Simulation summary

ZnEt2 adsorbed on bare rutile TiO2(110), coverage 0.87 per nm², reacted: split into ZnC2H5 (on O) and C2H5 (on Ti), 1 Zn-C bond opened
functional: r2SCAN+rVV10
remark: not checked against measurements; depends on the slab's thickness; other products may be lower
ΔE_ads, reactive, from the gas phase (exothermic < 0): -1.47 eV

HfBr₄ on dehydrated amorphous SiO₂ with strained, exposed Si and 1.4 free OH/nm², coverage 0.69 per nm², reacted: split into HfBr3 (on O and Si) and Br (on Si), 1 Br-Hf bond opened
functional: rev-vdW-DF2//r2SCAN+rVV10
remark: the same calculation in r2SCAN+rVV10 missed its lab check; one small patch, and a learned potential made the glass; the surface is metastable, as it has a lower form; other products may be lower
ΔE_ads, reactive, from the gas phase (exothermic < 0): -3.15 eV

InMe3 adsorbed on bare cubic TaN(100), distorted, coverage 0.65 per nm², reacted: split into InCH3 (on Ta) and 2 × CH3 (on Ta), 2 In-C bonds opened
functional: r2SCAN+rVV10
remark: this method missed its lab check; the thin slab distorts; the surface is metastable, as it has a lower form; other products may be lower
ΔE_ads, reactive, from the gas phase (exothermic < 0): -2.88 eV

adsorption structure of SiHCl₃ on bare, non-hydroxylated α-Al₂O₃(0001), coverage 0.73 per nm², reacted: split into SiHCl2 (on Al and O) and Cl (on Al), 1 Si-Cl bond opened
functional: RPBE-D3//r2SCAN+rVV10
remark: not checked against measurements; other products may be lower
ΔE_ads, reactive, from the gas phase (exothermic < 0): -2.08 eV

HfBr₄/hydroxylated m-HfO₂(-111), OH density 2.3 nm⁻² terminal and 2.3 nm⁻² bridging, coverage 0.76 per nm², reacted: split into HfBr3 (on Hf and O) and Br (on Hf), 1 Br-Hf bond opened
functional: HSE06-D3//r2SCAN+rVV10
remark: not checked against measurements; other products may be lower
ΔE_ads, reactive, from the gas phase (exothermic < 0): -3.70 eV

SiH2(NEt2)2 adsorbed on hydroxylated rutile SnO2(110), with 4.7 terminal OH and 4.7 bridging OH per nm², coverage 0.58 per nm², reacted: SiC8H23N2 (with H from the surface, on O)
functional: r2SCAN+rVV10
remark: not checked against measurements; depends on the slab's thickness; other products may be lower
ΔE_ads, reactive, from the gas phase (exothermic < 0): -1.19 eV

GaEt3 adsorbed on Si(100)-(2×1), with one Cl on each dimer atom, coverage 0.85 per nm², reacted: split into GaC4H10Cl (with Cl from the surface, unbound) and C2H5 (on Si), 1 Ga-C bond opened
functional: RPBE-D3//r2SCAN+rVV10
remark: not checked against measurements; other products may be lower
ΔE_ads, reactive, from the gas phase (exothermic < 0): -1.20 eV

SiMe2(NMe2)2 adsorbed on bare Si0.5Ge0.5(100), with buckled dimers (p(2×2)), coverage 0.82 per nm², reacted: split into SiC4H12N (on Ge and Si) and C2H6N (on Si), 1 Si-N bond opened
functional: RPBE-D3//r2SCAN+rVV10
remark: the same calculation in r2SCAN+rVV10 missed its lab check; one random arrangement of the alloy; other products may be lower
ΔE_ads, reactive, from the gas phase (exothermic < 0): -1.98 eV